Calculated properties

C8 Nb1 Si4 Ta3 (space group No. 156), neutral Ta-site vacancy (V_Ta) (site 1 of 3), 48-atom cell, from the pure elements by PET-MAD-S 1.6 (machine-learned potential) => E_f 4.58 eV
TiCrP (space group P-62m), As substituting for P (6-fold site), 11.1% As by GGA-PBEsol => density of states within about 0.4 eV of the Fermi energy 0.623 states/eV per atom
As2 Cd1 Hf1 O8 (space group No. 119), (100)-oriented surface, 10.3 Å film by GGA-PBE => ionization energy 7.41 eV
HfO2 (space group Pca21), (100) surface, 7.8 Å film by GGA-PBEsol => average nearest-neighbor distance 1.987 Å, height difference between the highest and lowest nuclei in the film 7.281 Å, separation of the closest pair of atoms 1.955 Å